When the band of the Ge-Cl stretch of Cl bonded to Ge (one mode per cell) at the reacting site before the step Cl* + H* → HCl(g) (at two top atoms that face each other across a trough (Ge-Cl and Ge-H)) on otherwise H-covered Si(110) (1.3 nm² cell) is calculated with DFT (PBEsol) (remark: not checked against measurements; rough, from few k-points), the in-plane infrared intensity Ix + Iy per cell is 40 km/mol. We ran r2SCAN+rVV10 on the band of the symmetric Si-C stretch of CH3 bonded to Si (mixed with the symmetric Si-O stretch of O bonded to two Si; one mode per cell) at the reacting site before the step O-SiMe3* + Sn(NMe2)4 → O-Sn(NMe2)3* + SiMe3(NMe2) (earlier: SiMe3(NMe2) binds at O-H and loses NMe2 as HNMe2) on α-cristobalite SiO2(101) surface with 4.9 single silanol groups per nm² (computational cell 1.6 nm² in area) (remark: not checked against measurements; less sure, as it couples to atoms that were held) and found that its surface-normal component of the infrared intensity per cell is 6.0 km/mol. We ran r2SCAN+rVV10 on the band of the bend of NH bonded to two Si (mixed with the antisymmetric Si-N stretch of NH bonded to two Si; the 2nd highest in wavenumber of 3 such; one mode per cell) at the reacting site after the step N-HfCl3* + NH3 → N-HfCl2(NH2)* + HCl (earlier: HfCl4 binds at N-H and loses Cl as HCl) on β-Si3N4(0001) with 6.0 NH2 and 6.0 NH per nm² (1.5 nm² cell) (remark: not checked against measurements; the product may have lower forms) and found that its surface-normal component of the infrared intensity per cell is 3.2 km/mol. When the band of the Si-O stretch of O bonded to Ga and Si (one mode per cell) at the reacting site after the step O-SiH2(NEt2)* + H2O → O-SiH2(OH)* + HNEt2 (earlier: SiH2(NEt2)2 binds at O-H and loses NEt2 as HNEt2) on amorphous InGaZnO4 with 6.9 OH/nm² (computational cell 1.2 nm² in area) is calculated with rev-vdW-DF2 (remark: not checked against measurements; one small patch, and a learned potential made the glass; the product may have lower forms), the surface-normal component of the infrared intensity per cell is 4.8 km/mol.